| Compound | Space group | Case | Functional | Remark | Specific surface energy [J/m²] |
|---|---|---|---|---|---|
| Ca4MgNi | F-43m | (331) surface, no spin | DFT (r2SCAN) | - | 0.6 |
| Lu2GeO5 | C2/c | (110) surface | DFT (r2SCAN) | - | 1.1 |
| orthorhombic CuHg2InS4(010) slab | Pmn2_1 | - | DFT (r2SCAN) | - | 0.2 |
| hexagonal ScZr7Al6(11-20) slab | P-6m2 | - | DFT (r2SCAN) | - | 1.9 |
| Y2Ni12P7 | P-6 | (12-31) surface, no spin | r2SCAN+rVV10 | - | 1.7 |
| triclinic (C3AsN3F8)3(C3AsN3IF7) | P1 | (10-2) slab | r2SCAN+rVV10 | - | 0.1 |
| orthorhombic AgScBr4(110) slab | Cmmm | - | DFT (r2SCAN) | - | 0.1 |
| orthorhombic Mn3Fe(100) slab | Pmmm | - | DFT (r2SCAN) | - | 1.8 |
| Y2Pd | Pnma | (012) surface | DFT (r2SCAN) | - | 1.2 |
| orthorhombic Sr2IrO3(112) slab | Immm | - | DFT (r2SCAN) | - | 0.9 |
| monoclinic In7AlS8(100) slab | Pm | - | r2SCAN+rVV10 | perhaps lowered by a distortion | 0.6 |
| triclinic (CO2)(TeF6) | P-1 | (012) slab | r2SCAN+rVV10 | - | 0.1 |